First-principles data

Calculations on SnWO₅ in Pm, #6 ((001) in-plane biaxial strain of +1.6%) with SevenNet-l3i5 (machine-learned potential) yield an atomic volume of 15 Å^3/atom.
Calculations on MgCd₂Zn₃O₆ in C222, #21 ((010) in-plane biaxial strain of +0.5%) with PBE yield an atomic volume of 14 Å^3/atom.